Simulation summary

* Cd2Cs3F9Hg (#164): r2SCAN hull distance 0.0 meV/atom, energy of cohesion 3.39 eV atom⁻¹, crystal density 6.00 g/cc, heat of formation with spin-orbit effects included -2.548 eV atom⁻¹